[r2SCAN+U] FeF2 (space group Pbcn): density ρ = 4.25 g/cc, energy above the convex hull of competing phases = 24 meV per atom; vs experiment: FeF2 (rutile, P42/mnm): density 4.28 g/cm³
[r²SCAN] half-Heusler NbCoSb: net magnetic moment μ = 0.33 Bohr magnetons per atom
[r2SCAN+rVV10] Cs2KSb (space group F-43m, no. 216): Debye velocity vD = 1.49 km/s, longitudinal sound velocity along the fastest direction = 2.71 km/s, min. single-crystal sound speed (all directions) = 1.00 km/s, longitudinal acoustic impedance of the polycrystalline aggregate = 10.1 MRayl, Cahill minimum thermal conductivity κ_min at 300 K = 0.23 W/(m·K)
[r2SCAN+rVV10] MnSb2S4 (space group P21/m): density ρ = 4.41 g/cc, cohesive energy per atom = 3.51 eV per atom; vs experiment: MnSb2S4 (Pnma): density 4.512 g/cm³ (single crystal, 295 K, X-ray density, single-crystal X-ray diffraction)